First-principles data

Al3 Co1 Ga1 Ru1 Sc3 in P-6, hexagonal was studied in GGA-PBEsol, where its calculated energy gap equals 0.00 eV.
ordered CdMnS0.5Se1.5 in P1, triclinic was studied in GW (G0W0@r²SCAN), where its calculated energy gap equals 2.25 eV.
Within rev-vdW-DF2, NiAs-type MgTe in P63/mmc is found to have a calculated energy gap of 0.79 eV. In experiments on MgTe (phase not stated), the band gap is 3.5 eV (approximate value).
Within mTASK, O3 Zn1 Zr1 in R3c, rhombohedral (in the unit cell of ZnTiO3) is found to have a calculated energy gap of 5.41 eV.